Computed values

compound, space group, functional, remark, heat of formation [eV/atom]
MgBeSbH, P3m1, DFT-HSE06, -, -0.09
Ca₂NaKCl₂Br₄, Amm2, r2SCAN+D3(BJ), -, -2.42
AlLa₅, Cmmm, DFT-PBEsol, -, -0.10
Hf₃CN₂, I4/mmm, DFT-r2SCAN, -, -1.78
Rh₂W₅Ta, P-4m2, DFT-HSE06, doubtful: it includes the strain energy of another functional's geometry, 0.02
K2PbI4, C2/m, DFT-PBEsol, -, -1.27
PbAt2, P63mc, LDA+SOC, doubtful: it includes the strain energy of another functional's geometry, -0.31
Sc₂Se, P-3m1, MACE-MPA-0 (machine-learned potential), -, -1.01
HfBaN₂, I-42d, DFT-PBEsol, -, -1.36
LiAgZnBr4, I-4, SevenNet-l3i5 (machine-learned potential), -, -1.01
SnV₂, I4/mmm, DFT (LDA), -, -0.12
ScIn3Bi2O4, Amm2, r2SCAN+rVV10, -, -1.45
Zr₂HfGeC₄, P3m1, DFT-r2SCAN, -, -0.18
In₂Ag, Fm-3m, DFT-HSE06, -, -0.04
YScN₂, P2/m, DFT-PBEsol, -, -1.93
MnAlH6, R-3, RPA@PBEsol, doubtful: it includes the strain energy of another functional's geometry, 0.23
InAu₂Mg₃, P4/mmm, DFT-PBEsol, -, -0.45
NaPS₃, Immm, PET-OMAD-S (machine-learned potential), -, -0.55
Zn₂La₃Si, P4/mmm, SG4, -, -0.37
Cd₂OS, Cm, DFT-PBEsol, -, -0.79
GaAu₂Mn, Fm-3m, MACE-MPA-0 (machine-learned potential), -, -0.13
PtRhMo₂, Pmmm, RPA@r2SCAN, -, -0.28
NiAgIn4, P4/mmm, DFT-HSE06, -, -0.11
GaInS₂, Ima2, PET-MAD-S 1.6 (machine-learned potential), -, -0.67